Simulation summary

amorphous In-Zn oxide (In:Zn = 1:3), O atom (bonded to 1 In and 3 Zn; 2.77 Å from the defect) at an O vacancy (charge 0; the missing O was bonded to 4 Zn; nearest metals Zn at 1.2 Å, Zn at 1.5 Å, Zn at 2.6 Å, Zn at 3.0 Å and Zn at 3.0 Å) / DFT-r2SCAN (remark: not checked against measurements; a learned potential made the glass; it may ionize in a larger cell; includes a lasting rearrangement of the glass; with the core hole its sign may differ) / O 1s binding energy shift in the initial-state approximation, relative to the O mean in the pristine film -0.31 eV / initial-state contribution to the O 1s binding energy shift, referenced to the same atom with no defect present -0.03 eV
bare beta-Si3N4(0001), etch step CF4(g) → CF2 (on 1 N) + 2 F (each on 1 Si), with the surface's Si-N formed (CF4 breaking its C-F bond), 1.50 nm^2 surface supercell / r2SCAN+rVV10 (remark: the surface is metastable, as it has a lower form) / q_Bader(Si, reacting atom) at the TS 3.05 e / q_Bader(N, reacting atom) at the TS -2.26 e / q_Bader(C, reacting atom) at the TS 2.38 e / q_Bader(F, reacting atom) at the TS -0.85 e
amorphous InGaZnO4, Zn atom (bonded to 3 O; 3.94 Å from the defect) at an O vacancy (charge +2; the missing O was bonded to 3 In; nearest metals In at 2.1 Å, In at 2.2 Å, In at 2.4 Å, Ga at 3.2 Å and In at 3.3 Å) / DFT-r2SCAN (remark: such values missed their lab check; a learned potential made the glass) / electric quadrupole interaction constant C_Q(⁶⁷Zn) 52.8 MHz / quadrupolar asymmetry parameter ηQ 0.33
amorphous gallium zinc oxide with an atomic Ga:Zn ratio of 1:5, Zn atom (bonded to 4 O; 2.95 Å from the defect) at interstitial H (charge -1; as H on metal; nearest metals Zn at 1.6 Å, Ga at 2.6 Å, Zn at 2.7 Å, Zn at 3.0 Å and Ga at 3.0 Å) / HSE06 on r2SCAN geometries (remark: such values missed their lab check; a learned potential made the glass; usually not the lowest form at this charge; includes a lasting rearrangement of the glass) / electric quadrupole interaction constant C_Q(⁶⁷Zn) -18.1 MHz
the aqueous cleavage of the Si-O bond of Si(OH)3-OPO(OH)2 (a cluster model of phosphosilicate glass) by HO2⁻ (keeping its O-O bond), 3 further explicit waters, etchant at 1 mol/L, associative path / ωB97M-V/SMD//B3LYP-D4 (remark: this method missed its lab check) / Gibbs energy of activation at 25 °C taken as the largest increase from the reactants or any preceding minimum 64.1 kJ mol⁻¹ / common logarithm of the transition-state theory (TST) rate per bond per second in 1 molar etchant at 25 °C 1.6
oxidation of the Ga–P bond in the GaP cluster model Ga(OH)2(H2O)-PH2 by HO2⁻ in water, 3 more waters included explicitly, 1 mol dm⁻³ etchant, oxidation proceeds stepwise / r2SCAN-D4/SMD//B3LYP-D4 (remark: this method missed its lab check; the change with temperature is unreliable; the metal has fewer neighbors than in many solids, so may react far more easily than its film; the metal may hold too few waters; ωB97M-V's barriers on metals are below measured ones) / common logarithm of the transition-state theory (TST) rate per bond per second in 1 molar etchant at 80 °C 3.7
the transition state for diffusion of S into the Cu(100) surface, 1.7 S atoms/nm², between its most stable site on the surface and that 2.15 to 4.3 Å deep / rev-vdW-DF2 (remark: the saddle leads to a state with a displaced host atom) / S local-mode frequency, lower of two normal to the migration path, host frozen 373 cm^-1 / upper transverse-mode frequency of sulfur in the rigid-lattice approximation 376 cm^-1
Sb at the Σ19 (116)[1-10] symmetric tilt grain boundary in bcc Mo, one solute atom per 0.61 nm² / DFT-r2SCAN (remark: not checked against measurements) / surface binding energy of the solute relative to a substitutional site in bulk Mo, negative for binding, at the most stable site on either fracture surface -3.43 eV